DFT results

Formula  Symmetry  Functional  Remark  Net magnetic moment [μB/atom]
Ca₃AgO₄  Pm3̄m, cubic  r²SCAN  -  0.00
C₅N₄  I4̄, tetragonal  r²SCAN  -  0.00
Sb₁₆Te₃  R3̄m, rhombohedral  r2SCAN+rVV10  -  0.00
Sr₂Pt₈P  Amm2, orthorhombic  r²SCAN  -  0.00
BeGa₂O₄  R3̄, rhombohedral  r²SCAN  -  0.00
Zr₂CuSb₃  P4̄m2, tetragonal  r2SCAN+rVV10  -  0.00
Ba₅Nb₂O₉(O₂)  C2/c, monoclinic  r2SCAN+rVV10  -  0.00
Ba₃Yb₂O₅Te  P4/mmm, tetragonal  r²SCAN  the magnetic order is undecided  0.00
L12 ScPt₃  Pm3̄m, cubic  r²SCAN  -  0.00
BaRh₂Si₉  C2/c, monoclinic  HSEsol  -  0.00
Ca4Sb2Te  I-42d  HSE  -  0.00
BaZn3Al2  Cmcm  r²SCAN  -  0.00